Q: What does r2SCAN+rVV10 on rev-vdW-DF2 geometries give for an ordered monolayer of the phosphonic acid C7H9O3P (R-PO(OH)2 → RPO3H* + ½ H2, R = benzyl) on bare Ru(0001) substrate (remark: this kind of calculation missed its lab check)?
A: The packing density with the lowest energy per molecule (out of 3.17, 3.97 and 4.54) is 3.97 molecules/nm².

Q: What does rev-vdW-DF2 give for the band of the Ge-B stretch of BH2 bonded to two Ge (mixed with the skeletal bend at GeH bonded to B and two Ge; the higher in wavenumber of 2 such; one mode per cell) at the reacting site after the step BH3(g) → BH2* + H* (at the two atoms of one dimer (bare Ge and bare Ge)) on pristine Ge(001)(2×1) (2.6 nm² supercell) (remark: not checked against measurements; other bonds also changed, which the equation doesn't show; the product may have lower forms)?
A: The infrared intensity (per cell, field normal to the surface) is 0.7 km/mol.

Q: What does r2SCAN on r2SCAN+rVV10 geometries give for the reaction Ti-O + NH3 → Ti-NH2 + H-O of one molecule with one Ti-O bond in SrTiO3 with an amorphous structure (at one 1.77 Å bond between the attacked Ti (bonded to 5 O) and the leaving O (bonded to 1 Ti and 3 Sr, at 91°, 100° and 147° to the bond), selected for its low transition state) (remark: barely checked against measurements; a learned potential made the glass; other bonds change too; probably about 0.2 eV too low, to judge by coupled cluster on molecules; the search is unsure in glasses with a metal; the attacked bond doesn't fully break)?
A: The transition-state energy (relative to the free gas and the empty glass) is 0.79 eV.

Q: What does r2SCAN on r2SCAN+rVV10 geometries give for a Ti atom (bonded to 4 O, and to O of the surface) of intact adsorbed Ti(OMe)4 on hydroxyl-covered monoclinic HfO2(-111) with OH densities of 2.3 nm⁻² (terminal) and 2.3 nm⁻² (bridging) (surface coverage 0.76 nm⁻²) (remark: a bond of the surface opens)?
A: The Bader charge of Ti (ground state) is 2.27 e.

Q: What does r2SCAN+rVV10 give for the reaction O-Ta(NMe2)4* + H2O2 → O-Ta(NMe2)3(OOH)* + HNMe2 (co-reactant's ligand exchange; following O-H* + Ta(NMe2)5 → O-Ta(NMe2)4* + HNMe2; the grafted Ta is bonded to one O of the surface) on α-cristobalite SiO2(101) with a single-silanol density of 4.9 nm⁻² (1.63 nm² surface cell) (remark: so low a frequency is only rough)?
A: The lower bound on the transition state's imaginary frequency is 125 cm-1.

Task: estimate the LAK with a full core hole on r2SCAN geometries result for an O atom (neighbours Ga at 1.85 Å (which has 4 O), In at 2.08 Å (4 O), In at 2.16 Å (6 O)) in non-crystalline In-Ga oxide of metal composition In:Ga = 2:1 (quenched sample no. 6, free of defects, convolved with a 1 eV broadening function, energies calibrated on the observed peak of ZnO) (remark: such values missed their lab check; a learned potential made the glass).
Answer: onset of the O K-edge absorption (where the cross-section reaches 0.25 Mb) 531.99 eV, centroid of the O K-edge absorption (over 528 to 548 eV) 538.13 eV, peak energy of the O K-edge absorption (1st of 2 peaks) 534.7 eV and peak energy of the O K-edge absorption (2nd of 2 peaks) 536.6 eV

Q: What does LAK with a full core hole on r2SCAN geometries give for an O atom (neighbours Ga at 1.84 Å (which has 4 O), Zn at 1.90 Å (4 O), Zn at 1.94 Å (4 O)) in amorphous Ga-Zn oxide (Ga:Zn = 1:1) (defect-free, quenched sample 8, 1 eV broadening, energy scale calibrated to ZnO's measured peak) (remark: not checked against measurements; a learned potential made the glass)?
A: The peak cross-section of the O K-edge absorption (1st of 2 peaks) is 1.23 Mb and the peak cross-section of the O K-edge absorption (2nd of 2 peaks) is 0.46 Mb.

Q: What does RPBE//rev-vdW-DF2 give for Ir(C2H4)2(acetylacetonate) adsorbed on the Ir(211) surface pre-covered by 7.7 CO species per nm² (1.82 nm² cell, acac: acetylacetonate) (remark: a rough estimate, and no saddle; the path's top lies elsewhere)?
A: The energy to press the molecule through the layer, relative to the gas is 3.64 eV.

Task: estimate the r2SCAN on r2SCAN+rVV10 geometries result for a C atom (in C5H4F3O2, which has no bond to the surface; bonded to 3 H and C) of reacted trifluoroacetylacetone (enol) (split into C5H4F3O2 (with no bond to the surface) and H (on N)) on NH2/NH-terminated β-Si3N4(0001) with 6.0 NH2 nm⁻² and 6.0 NH nm⁻² (surface coverage 0.67 nm⁻²) (remark: other products may be lower).
Answer: Bader charge of C (ground state) 0.06 e, Bader charge of C (with the core hole, counting its charge) -1.08 e and adsorbate's gain of Bader electrons with the core hole (which overstates the charge transfer) 0.06

Q: What does DFT (r2SCAN) give for the vacancy-tantalum pair (VSn–TaSn) in tetragonal rutile tin(IV) oxide (most favourable atomic arrangement for each defect charge) (remark: the supercell may bias an open shell's anisotropy; not checked against measurements)?
A: The lowest principal value of the elastic dipole (positive if it expands the crystal) (charge -2, Fermi level at the valence band top) is 1.1 eV, the middle principal value of the elastic dipole (positive if it expands the crystal) (charge -2, Fermi level at the valence band top) is 5.8 eV and the highest principal value of the elastic dipole (positive if it expands the crystal) (charge -2, Fermi level at the valence band top) is 11.6 eV.

Task: estimate the r2SCAN+rVV10//rev-vdW-DF2 result for the dissociation of adsorbed SiCl3CH3 into adsorbed SiCl2CH3 and Cl on the Si/Ti-terminated Ti5Si3(0001) surface (remark: not checked against measurements; run without spin, with rev-vdW-DF2's change with spin added; the program warned about an electronic state).
Answer: reaction energy (each species adsorbed separately) -3.50 eV

Task: estimate the RPBE//rev-vdW-DF2 result for the reaction Ni(CH2CHCH2)2* → Ni(CH2CHCH2)(CH2CHCH)* + H* on Ni/Si-terminated NiSi(111) precovered with 2.6 H per nm² (1.16 nm² cell) (remark: the layer rearranges into a higher form than its reference, and a lower one may exist).
Answer: activation barrier from the adsorbed reactant 1.04 eV and energy of the transition state relative to the gas-phase reactant 0.37 eV

Q: What does r2SCAN+rVV10 give for a surface Ta atom (bonded to 10 Ta, and to Cl of the adsorbate; 0.1 Å above the adsorbate-free surface's top heavy atom; one of 5 alike) beside reacted TaCl5 (split into Cl3Ta (on Ta) and 2 × Cl (on Ta)) on adsorbate-free Ta(110) (surface coverage 0.81 nm⁻²) (remark: other products may be lower)?
A: The shortest bond length Ta-Ta is 2.79 Å, the longest bond length Ta-Ta is 3.42 Å and the bond length Ta-Cl (to the adsorbate) is 2.57 Å.

Q: What does r2SCAN+rVV10 give for the reaction SiH4(g) → SiH3* + H* (dissociative adsorption) at the two atoms of one dimer (bare As and bare As) on clean AlAs(001)-c(4×4)β (middle dimer of its block, 1.28 nm² cell)?
A: The zero-point correction to the activation barrier (from the adsorbed state) is -0.07 eV, the zero-point correction to the transition-state energy (relative to the separated reactants) is -0.05 eV and the zero-point correction to the adsorption energy before reaction is 0.03 eV.

Q: What does RPBE on r2SCAN geometries give for vacancy-mediated vanadium diffusion in ruthenium monoaluminide (RuAl) (space group Pm-3m) (initial V substitution on the Ru sublattice with an Ru vacancy, most stable pair places V on an Al site, chemical-potential bounds set by the pure elements or zero vacancy formation energy, no other compounds considered) (remark: the same calculation in r2SCAN missed its lab check; an upper bound; diffusion in real samples may be far faster)?
A: The activation energy of diffusion with equilibrium vacancies (Ru-rich) is 3.13 eV and the activation energy of diffusion with equilibrium vacancies (Al-rich) is 1.86 eV.

Task: estimate the PBEsol ΔSCF on r2SCAN+rVV10 geometries result for an N atom (bonded to 2 C and Zr; one of 3 alike) of intact adsorbed Zr(NMe2)4 on F-terminated Si(100)-(2×1) (one F per dimer atom) (surface coverage 0.85 nm⁻²) (remark: its lab check passed, but had no case like this; at best metastable, as a reacted form is lower).
Answer: core-level N 1s binding energy (from the vacuum level of the adsorbate-free surface, calibrated to one measured line) 403.79 eV

Task: estimate the harmonic transition-state theory on r2SCAN+rVV10//rev-vdW-DF2 result for Al(CH3CH(CH2)CH3)3Cl* ⟶ Al(CH3CH(CH2)CH3)2Cl* + CH3CH(CH2)CH3* over Al-terminated D023-ZrAl3(110) (remark: the same calculation in rev-vdW-DF2 missed its lab check on barriers; the barrier may be too low, as DFT didn't follow the whole path).
Answer: log10 of the forward rate constant in s⁻¹ (200 °C) 9.2, log10 of the forward rate constant in s⁻¹ (300 °C) 10.0, log10 of the forward rate constant in s⁻¹ (400 °C) 10.6 and log10 of the backward rate constant in s⁻¹ (300 °C, per site at unit coverages) 4.2

Q: What does DD-PBE0 on HSE06 geometries give for the yttrium-magnesium pair (YHf–MgHf) in hafnium zirconate (HfZrO4) (space group Pc) (polar orthorhombic phase, Hf and Zr in alternate (001) planes, charge 0, spin 1/2, about C1 symmetry, nucleus: Zr with 7 O at 2.06 to 2.27 Å, 2.1 Å from the atom with the most spin) (remark: a lower, rearranged state exists)?
A: The quadrupole coupling eQVzz/h of ⁹¹Zr is -43.5 MHz and the net spin on the atom (in its Voronoi cell) is -0.007 electrons.

Q: What does DFT (r2SCAN) give for an excess oxygen atom in a-TiB2 (average over structural models, each at its lowest-energy site) (remark: a most stable site has a host atom moved to another place, and a lower one may have been missed; a learned potential made the glass)?
A: The distance from O to the nearest host atom is 1.78 Å and the coordination number of O is 4.3.

Task: estimate the rev-vdW-DF2 result for the step in which adsorbed Hf(NH2)Cl and adsorbed H react to give adsorbed Hf(NH2) and adsorbed HCl on Hf/N-terminated HfN(100) (remark: this method missed its lab check; the saddle is only one stage's, and another may be higher; freeing the products takes more than this barrier; DFT didn't follow the whole path; a reactant or product has no intact minimum).
Answer: activation barrier from the separately adsorbed reactants 3.70 eV

Task: estimate the HSE06 + one-dimensional multiphonon theory result for an osmium dopant on an aluminum site (OsAl) in wurtzite aluminium nitride (M_tot = 3 μ_B at q = -2, M_tot = 2 μ_B at q = -3) (remark: depends on where the coupling is taken; such values missed their lab check badly, and real capture can be far faster).
Answer: direct multiphonon capture cross-section at 300 K (electron capture at charge -2) 9.2e-21 cm², direct multiphonon capture cross-section at 150 K (electron capture at charge -2) 1.1e-22 cm², direct multiphonon capture cross-section at 450 K (electron capture at charge -2) 6.5e-20 cm², direct multiphonon capture coefficient at 300 K (electron capture at charge -2) 2e-13 cm³/s and activation energy of the capture cross-section near 300 K (electron capture at charge -2) 0.14 eV

Q: What does rev-vdW-DF2 give for the reaction Al(N(CH3)2)3* → Al(N(CH3)2)2* + N(CH3)2* on Al-terminated θ-CuAl2(001) precovered with 3.3 (Cp) per nm² (1.83 nm² surface supercell) (remark: the surface itself rearranges; the layer rearranges into a higher form than its reference, and a lower one may exist; the search may have missed a lower arrangement of the layer)?
A: The Al-N distance in the transition state (breaking bond) is 2.88 Å, the magnitude of the transition state's imaginary frequency (rigid slab) is 118 cm-1, the net Bader charge on the adsorbate in the transition state is -0.03 e and the zero-point correction to the forward barrier is 0.04 eV.

Q: What does r2SCAN+rVV10//rev-vdW-DF2 give for Al(CH3)2Cl(ad) → Al(CH3)2(ad) + Cl(ad) on Al/Ir-terminated IrAl(110) precovered with CH3 at 7.8 × 10¹⁴ cm⁻² (1.02 nm² surface supercell) (remark: the same calculation in rev-vdW-DF2 missed its lab check on clean surfaces' barriers; the surface itself rearranges; the layer rearranges into a higher form than its reference, and a lower one may exist; it binds differently on the clean surface; the clean surface's value is doubtful)?
A: The energy of the transition state less that on the clean surface, both relative to the gas is 3.37 eV.

Q: What does DFT (r2SCAN) give for titanium monoaluminide (TiAl) (space group P4/mmm) (L1_0 phase compressed along [001] with lateral and shear stresses relaxed) (remark: past the first instability in r2SCAN)?
A: The transverse strain (perpendicular to the load and to [100], at 12% compressive strain) is 5.1 % and the transverse strain (perpendicular to the load and to [100], at 14% compressive strain) is 6.3 %.